rhombohedral Ca3SiO5 (space group R3m); HSE06; high-frequency dielectric constant: 2.94; n: 1.71; optical anisotropy Δn: 0.011; sub-bandgap reflectance: 0.069; electronic polarisability: 11.3 Å³ per formula unit; vs experimental value: refractive index = 1.716 (hexagonal, at 589 nm, along c), size of the birefringence = 0.006 (hatrurite, at 589 nm, approximate value, natural mineral)
Pb2UTeO8 (space group P2_1/c); HSE06; high-frequency dielectric constant: 4.51; n: 2.12; optical anisotropy Δn: 0.085; sub-bandgap reflectance: 0.130; electronic polarisability: 23.1 Å³ per formula unit
ZnTaO3 (space group P-1); HSE06; high-frequency dielectric constant: 5.01; n: 2.24; optical anisotropy Δn: 0.294; sub-bandgap reflectance: 0.146; electronic polarisability: 9.34 Å³ per formula unit
Cu2MgMn3O8 (space group P4332); HSE06; high-frequency dielectric constant: 11.0; n: 3.32; optical anisotropy Δn: 0.000; sub-bandgap reflectance: 0.288; electronic polarisability: 26.2 Å³ per formula unit